Simulation summary

| formula | case | method | remark | O 1s binding energy shift in the initial-state approximation, relative to the O mean in the pristine film [eV] | initial-state O 1s core-level shift (CLS) from the same atom's binding energy in the pristine structure [eV] |
|---|---|---|---|---|---|
| amorphous In-Ga-Zn-O (In:Ga:Zn = 5:1:3) | O atom (neighbours Ga at 1.87 Å (which has 3 O), In at 2.14 Å (6 O), In at 2.32 Å (5 O); 3.74 Å from the defect) at an O vacancy holding one H (charge -1; as H on metal; the missing O was bonded to 1 Ga and 2 Zn; nearest metals Zn at 2.0 Å, Zn at 2.0 Å, Ga at 2.1 Å, In at 2.6 Å and Ga at 3.3 Å) | DFT (r2SCAN) | not checked against measurements; a learned potential made the glass; metals trap two of the electrons, and in HSE06 such forms are almost never as stable as charge +1; without the cell's charged background, about 0.2 eV higher per unit of positive charge; with the core hole its sign may differ | -0.16 | -0.58 |
| amorphous In-Ga-Zn oxide (In:Ga:Zn = 2:1:3) | O atom (bonded to 2 In and 2 Zn; 2.77 Å from the defect) at an O vacancy (charge 0; the missing O was bonded to 2 In and 1 Zn; nearest metals Zn at 1.7 Å, In at 1.9 Å, In at 2.1 Å, In at 3.3 Å and Zn at 3.5 Å) | DFT (r2SCAN) | not checked against measurements; a learned potential made the glass; it may ionize in a larger cell; with the core hole its sign may differ | 0.03 | 0.19 |
| amorphous In-Ga-Zn-O (In:Ga:Zn = 10:1:1) | O atom (bonded to 3 In and 1 Zn; 3.98 Å from the defect) at an O vacancy holding two H (charge 0; as two H on metals; the missing O was bonded to 3 In and 1 Zn; nearest metals In at 2.1 Å, In at 2.2 Å, Zn at 2.3 Å, In at 3.1 Å and In at 3.2 Å) | DFT (r2SCAN) | not checked against measurements; a learned potential made the glass; with the core hole its sign may differ | 0.44 | 0.26 |
| a-InGaZnO4 (cooling rate 3 K/ps) | O atom (bonded to 1 In, 2 Ga and 1 Zn; 2.89 Å from the defect) at an O vacancy holding two H (charge 0; as two H on metals; the missing O was bonded to 1 In, 1 Ga and 1 Zn; nearest metals Zn at 2.1 Å, In at 2.1 Å, Zn at 2.7 Å, Ga at 3.0 Å and Ga at 3.1 Å) | DFT (r2SCAN) | not checked against measurements; a learned potential made the glass; with the core hole its sign may differ | 0.31 | 0.02 |
| amorphous In-Ga-Zn-O (In:Ga:Zn = 1:3:2) | O atom (bonded to 2 Ga and 1 Zn; 2.86 Å from the defect) at interstitial H (charge +1; as a hydroxyl; nearest metals Ga at 2.5 Å, In at 2.6 Å, Zn at 2.7 Å, Ga at 2.9 Å and Ga at 3.3 Å) | DFT (r2SCAN) | not checked against measurements; a learned potential made the glass; without the cell's charged background, about 0.2 eV higher per unit of positive charge; with the core hole its sign may differ | 0.28 | 0.07 |
| amorphous In-Ga-Zn-O (In:Ga:Zn = 4:1:1) | O atom (bonded to 3 In and 1 Zn; 2.46 Å from the defect) at an O vacancy holding two H (charge +2; as one H on metal and a hydroxyl; the missing O was bonded to 3 In and 1 Ga; nearest metals In at 2.2 Å, In at 2.2 Å, In at 2.3 Å, Ga at 2.4 Å and In at 3.1 Å) | DFT (r2SCAN) | not checked against measurements; a learned potential made the glass; without the cell's charged background, about 0.2 eV higher per unit of positive charge; with the core hole its sign may differ | 0.28 | 0.05 |
| amorphous In-Ga-Zn-O (In:Ga:Zn = 3:1:2) | O atom (bonded to 2 Ga and 1 Zn; to 1 In, 2 Ga and 1 Zn without the defect; 2.70 Å from the defect) at an O vacancy (charge +2; the missing O was bonded to 1 In, 1 Ga and 2 Zn; nearest metals Ga at 1.9 Å, In at 2.4 Å, Zn at 2.4 Å, Zn at 2.9 Å and Zn at 3.0 Å) | DFT (r2SCAN) | not checked against measurements; a learned potential made the glass; includes a lasting rearrangement of the glass; without the cell's charged background, about 0.2 eV higher per unit of positive charge; with the core hole its sign may differ | 0.35 | 0.51 |
| amorphous In-Ga-Zn oxide (In:Ga:Zn = 3:1:1) | O atom (bonded to 3 In and 1 Zn; 3.72 Å from the defect) at interstitial H (charge +1; as a hydroxyl; nearest metals In at 2.6 Å, In at 2.6 Å, In at 3.0 Å, Ga at 3.2 Å and In at 3.8 Å) | DFT (r2SCAN) | not checked against measurements; a learned potential made the glass; without the cell's charged background, about 0.2 eV higher per unit of positive charge; with the core hole its sign may differ | -0.03 | 0.02 |
| amorphous In-Ga-Zn-O (In:Ga:Zn = 1:4:1) | O atom (bonded to 2 Ga and 1 Zn; 3.18 Å from the defect) at an O vacancy (charge 0; the missing O was bonded to 3 Ga; nearest metals Ga at 1.6 Å, Ga at 1.7 Å, Ga at 2.4 Å, Ga at 2.8 Å and Ga at 3.2 Å) | DFT (r2SCAN) | not checked against measurements; a learned potential made the glass; with the core hole its sign may differ | -0.32 | 0.14 |
| amorphous In-Ga-Zn-O (In:Ga:Zn = 2:1:1) | O atom (bonded to 3 In and 1 Zn; 3.31 Å from the defect) at an O vacancy holding one H (charge -1; as H on metal; the missing O was bonded to 3 In and 1 Zn; nearest metals Zn at 1.8 Å, In at 2.2 Å, In at 2.7 Å, In at 2.8 Å and In at 3.4 Å) | DFT (r2SCAN) | not checked against measurements; a learned potential made the glass; it may ionize in a larger cell; metals trap two of the electrons, and in HSE06 such forms are almost never as stable as charge +1; without the cell's charged background, about 0.2 eV higher per unit of positive charge; with the core hole its sign may differ | -0.10 | 0.03 |
| amorphous In-Ga-Zn-O (In:Ga:Zn = 5:1:6) | O atom (bonded to 1 In and 2 Zn; 2.84 Å from the defect) at an O vacancy holding one H (charge -1; as H on metal; the missing O was bonded to 1 In and 3 Zn; nearest metals Zn at 1.6 Å, Zn at 1.8 Å, In at 2.0 Å, Zn at 2.2 Å and Zn at 3.1 Å) | DFT (r2SCAN) | not checked against measurements; a learned potential made the glass; it may ionize in a larger cell; metals trap two of the electrons, and in HSE06 such forms are almost never as stable as charge +1; without the cell's charged background, about 0.2 eV higher per unit of positive charge; with the core hole its sign may differ | -0.06 | -0.12 |
| a-In-Zn-O (cation ratio In:Zn = 1:1) | O atom (bonded to 2 In and 2 Zn; 3.10 Å from the defect) at interstitial H (charge -1; as H on metal; nearest metals Zn at 1.7 Å, In at 1.8 Å, Zn at 2.5 Å, In at 2.8 Å and Zn at 3.3 Å) | DFT (r2SCAN) | not checked against measurements; a learned potential made the glass; usually not the lowest form at this charge; without the cell's charged background, about 0.2 eV higher per unit of positive charge; with the core hole its sign may differ | 0.26 | 0.07 |
| amorphous In-Ga oxide (In:Ga = 2:1) | O atom (bonded to 2 In and 1 Ga; 3.82 Å from the defect) at an O vacancy holding two H (charge 0; as two H on metals; the missing O was bonded to 3 In and 1 Ga; nearest metals Ga at 1.9 Å, In at 2.2 Å, In at 2.3 Å, In at 2.5 Å and In at 3.4 Å) | DFT (r2SCAN) | not checked against measurements; a learned potential made the glass; with the core hole its sign may differ | -0.36 | 0.03 |
| amorphous In-Ga-Zn-O (In:Ga:Zn = 3:2:1) | O atom (bonded to 3 In and 1 Zn; 2.99 Å from the defect) at an O vacancy (charge +2; the missing O was bonded to 2 In and 1 Ga; nearest metals In at 2.2 Å, Ga at 2.3 Å, In at 2.6 Å, In at 3.0 Å and Ga at 3.4 Å) | DFT (r2SCAN) | not checked against measurements; a learned potential made the glass; without the cell's charged background, about 0.2 eV higher per unit of positive charge; with the core hole its sign may differ | 0.15 | 0.24 |
| amorphous Ga2O3 | O atom (bonded to 3 Ga; 2.66 Å from the defect) at an O vacancy (charge +2; the missing O was bonded to 3 Ga; nearest metals Ga at 1.8 Å, Ga at 2.2 Å, Ga at 2.4 Å, Ga at 2.4 Å and Ga at 3.2 Å) | DFT (r2SCAN) | not checked against measurements; a learned potential made the glass; includes a lasting rearrangement of the glass; without the cell's charged background, about 0.2 eV higher per unit of positive charge; with the core hole its sign may differ | 0.51 | 0.58 |
| a-In-Ga-O (cation ratio In:Ga = 1:1) | O atom (bonded to 1 In and 2 Ga; 3.84 Å from the defect) at an O vacancy holding two H (charge +2; as one H on metal and a hydroxyl; the missing O was bonded to 1 In and 2 Ga; nearest metals Ga at 1.6 Å, In at 2.1 Å, Ga at 2.7 Å, Ga at 3.0 Å and In at 3.2 Å) | DFT (r2SCAN) | not checked against measurements; a learned potential made the glass; without the cell's charged background, about 0.2 eV higher per unit of positive charge; with the core hole its sign may differ | -0.40 | 0.29 |